DFT results

methylated amorphous SiO2 (a model of SiOCH), with 2.8 Si-CH3 and 1.4 OH per nm², carrying the product of O-H* + Ru(tmm)(CO)3 → O-Ru(CO)3(tmm·H)*, H2 adsorbed, 1.45 nm² cell by r2SCAN+rVV10 (remark: one patch of a glass that a learned potential made; the precursor's own reaction is doubtful; the slab may have a lower form) => change in the cell's dipole moment on adsorption (positive if its positive end points outward) -0.02 e Å, zero-point correction to the adsorption energy 0.05 eV, harmonic entropy of adsorption (250 °C, 1 bar) -69 J/(mol K)
pristine W(110), H2O adsorbed on a full inhibitor layer of methanesulfonic acid (bound by MeSO3H → CH3SO3* + ½ H2; 6.1 per nm²), 1.48 nm² cell by r2SCAN+rVV10 (remark: includes a rearrangement of the surface) => change in the cell's dipole moment on adsorption (positive if its positive end points outward) -0.34 e Å, change in work function on adsorption 0.42 eV, zero-point correction to the adsorption energy 0.10 eV, harmonic entropy of adsorption (250 °C, 1 bar) -154 J/(mol K)
clean TiN(100) surface, methanethiol adsorbed, 1.16 nm² cell by r2SCAN+rVV10 => change in the cell's dipole moment on adsorption (positive if its positive end points outward) 0.22 e Å, change in work function on adsorption -0.36 eV, zero-point correction to the adsorption energy 0.04 eV, harmonic entropy of adsorption (250 °C, 1 bar) -149 J/(mol K)
a-Al2O3 with a surface OH coverage of 7.2 per nm², tetraisopropoxohafnium adsorbed, 2.22 nm² cell by r2SCAN+rVV10 (remark: includes a surface proton's move; one patch of a glass that a learned potential made; the slab has a lower form) => change in the cell's dipole moment on adsorption (positive if its positive end points outward) 0.17 e Å, zero-point correction to the adsorption energy 0.11 eV, harmonic entropy of adsorption (250 °C, 1 bar) -286 J/(mol K)